Computed values

[HSE06 ΔSCF on r2SCAN+rVV10 geometries] dehydrated amorphous SiO₂ surface exposing strained silicon atoms and bearing 1.4 free OH groups per square nanometer, C atom (bonded to H and 2 C; one of 5 alike) of intact adsorbed PhSH, coverage 0.69 per nm² (remark: not checked against measurements; one small patch, and a learned potential made the glass; the surface is metastable, as it has a lower form): core-level C 1s binding-energy shift (relative to C bonded to H and 2 C in gaseous PhSH, 1.39 and 1.39 Å from its heavy neighbours) = 0.40 eV
[PBEsol ΔSCF on r2SCAN+rVV10 geometries] hydrogen-passivated Si(100)-2×1 surface with a single H on every dimer atom, C atom (in C4H10Al; bonded to 3 H and C; one of 2 alike) of the adsorbed product of the step Si-H* + AlEt3 → Si-AlEt2* + C2H6, coverage 0.85 per nm² (remark: not checked against measurements; the product may have lower forms): carbon 1s core-electron binding energy shift (ΔCEBE) relative to the C site bonded to 3 H and one C in gaseous Al(C2H5)3 = -0.88 eV
[PBEsol ΔSCF on r2SCAN+rVV10 geometries] hydroxylated α-Al2O3(0001), with 15.3 bridging OH per nm², C atom (in C2F3O2; bonded to 2 O and C) of the adsorbed product of the step OH* + CF3COOH → O2CCF3* + H2O, coverage 0.73 per nm² (remark: not checked against measurements; the product may have lower forms; less sure, as electrons probably drifted into a level that the hole pulls down): C 1s core-electron binding energy shift (ΔCEBE) relative to C bound to 2 O and C in an isolated CF₃COOH molecule = -3.08 eV
[HSE06 ΔSCF on r2SCAN+rVV10 geometries] β-Si3N4(0001) with 6.0 F and 6.0 NH per nm², C atom (in C4H10AlO; bonded to H, O and 2 C) of reacted AlMe2(OiPr) (split into C4H10AlFO (with F from the slab, on F) and CH3 (on Si)), coverage 0.67 per nm² (remark: not checked against measurements; other products may be lower): C 1s BE shift from gas-phase DMAI (reference atom: C bonded to H, O and 2 C) = -0.61 eV
[r2SCAN ΔSCF on r2SCAN+rVV10 geometries] clean (110)-oriented RuAl surface, C atom (in C5CrO5; bonded to O and Cr, and to 2 Ru and Al of the surface; one of 2 alike) of reacted Cr(CO)6 (split into C5CrO5 (on Al and Ru) and CO (on Al and Ru)), coverage 1.00 per nm² (remark: not checked against measurements; other products may be lower): ΔBE(C 1s) vs. C bonded to O and Cr in Cr(CO)₆(g), bare-surface work function added = -3.83 eV, initial-state part of the C 1s shift (relative to C bonded to O and Cr in gaseous Cr(CO)6, after adding the adsorbate-free surface's work function) = -0.62 eV, final-state (screening) part of the C 1s shift (relative to C bonded to O and Cr in gaseous Cr(CO)6, after adding the adsorbate-free surface's work function) = -3.21 eV
[RPBE ΔSCF on r2SCAN+rVV10 geometries] Mo(110)-(2×1)-O (θ = 1/2, 3-fold hollow sites), C atom (bonded to F and 2 C; one of 2 alike) of intact adsorbed hexafluorobutadiene, coverage 0.89 per nm² (remark: not checked against measurements; a bond of the surface opens): core-level C 1s binding-energy shift (relative to C bonded to 2 C and F in gaseous C4F6, after adding the adsorbate-free surface's work function) = -2.81 eV
[r2SCAN ΔSCF on r2SCAN+rVV10 geometries] clean (110) surface of tungsten, C atom (in CH3; bonded to 3 H, and to 3 W of the surface) of the adsorbed product of the step SiMe3* → SiMe2* + Me* (earlier: SiMe3(NMe2) dissociates at its bond to NMe2), coverage 0.88 per nm² (remark: not checked against measurements; the product may have lower forms): C 1s binding energy plus the adsorbate-free surface's work function, minus the 1s binding energy of C bonded to 3 H and one Si in gas-phase Me3SiNMe2 = -0.25 eV, initial-state C 1s binding-energy shift vs. C bound to 3 H and Si in gas-phase (dimethylamino)trimethylsilane, after adding the adsorbate-free substrate's work function = 2.95 eV, ΔBE_final(C 1s) (screening term, vs C bonded to 3 H and Si in gas-phase Me3SiNMe2, adsorbate-free surface WF added) = -3.20 eV
[r2SCAN ΔSCF on r2SCAN+rVV10 geometries] TiN(111), with a full layer of O in the places of the next N, and H on one O in three, C atom (in a molecule with no bond to the surface; bonded to 3 H and N; one of 3 alike) of intact adsorbed NMe3, coverage 1.08 per nm² (remark: not checked against measurements; an idealized termination; the hole is probably overscreened in this small cell; a charge-transfer final state, so the main line may lie higher): core-level C 1s binding-energy shift (relative to C bonded to 3 H and N in gaseous NMe3, after adding the adsorbate-free surface's work function) = -0.10 eV, final-state (screening) part of the C 1s shift (relative to C bonded to 3 H and N in gaseous NMe3, after adding the adsorbate-free surface's work function) = -1.64 eV
[r2SCAN ΔSCF on r2SCAN+rVV10 geometries] clean (0001) surface of cobalt, C atom (bonded to 3 H and Si; one of 3 alike) of intact adsorbed SiMe3(NMe2), coverage 1.19 per nm² (remark: not checked against measurements; the hole is probably overscreened in this small cell): C 1s binding energy plus the adsorbate-free surface's work function, minus the 1s binding energy of C bonded to 3 H and one Si in gas-phase Me3SiNMe2 = -0.62 eV, ΔBE_final(C 1s) (screening term, vs C bonded to 3 H and Si in gas-phase Me3SiNMe2, adsorbate-free surface WF added) = -2.11 eV
[PBEsol ΔSCF on r2SCAN+rVV10 geometries] bare (1̄11) surface of monoclinic HfO₂, C atom (in C2H6N; bonded to 3 H and N; C-N 1.48 Å) of the adsorbed product of the step SiMe3(NMe2) → SiMe3* + NMe2*, coverage 0.76 per nm² (remark: not checked against measurements; the product may have lower forms): C 1s core-level shift relative to C bonded to 3 H and one N in gas-phase SiMe3(NMe2) = -0.44 eV
[r2SCAN ΔSCF on r2SCAN+rVV10 geometries] hydroxylated (010) surface of β-Ga₂O₃ with OH densities of 5.8 nm⁻² (terminal) and 5.8 nm⁻² (bridging), C atom (in C6H6N; bonded to H and 2 C; one of 5 alike) of the adsorbed product of the step OH* + aniline → NHPh* + H2O, coverage 0.73 per nm² (remark: not checked against measurements; the product may have lower forms): core-level C 1s binding-energy shift (relative to C bonded to H and 2 C in gaseous aniline, 1.39 and 1.40 Å from its heavy neighbours) = -1.17 eV, initial-state part of the C 1s shift (relative to C bonded to H and 2 C in gaseous aniline, 1.39 and 1.40 Å from its heavy neighbours) = -0.06 eV, final-state (screening) part of the C 1s shift (relative to C bonded to H and 2 C in gaseous aniline, 1.39 and 1.40 Å from its heavy neighbours) = -1.11 eV
[r2SCAN ΔSCF on r2SCAN+rVV10 geometries] clean (111) surface of aluminum, C atom (in C8H10O2Ru; bonded to 2 H, C and Ru; one of 2 alike) of the adsorbed product of the step Ru(dmbd)(CO)3 → Ru(dmbd)(CO)2* + CO* (dmbd = 2,3-dimethylbutadiene), coverage 0.91 per nm² (remark: not checked against measurements; the product may have lower forms): core-level C 1s binding-energy shift (relative to C bonded to 2 H, C and Ru in gaseous Ru(dmbd)(CO)3, after adding the adsorbate-free surface's work function) = -1.55 eV, initial-state part of the C 1s shift (relative to C bonded to 2 H, C and Ru in gaseous Ru(dmbd)(CO)3, after adding the adsorbate-free surface's work function) = 0.59 eV, final-state (screening) part of the C 1s shift (relative to C bonded to 2 H, C and Ru in gaseous Ru(dmbd)(CO)3, after adding the adsorbate-free surface's work function) = -2.14 eV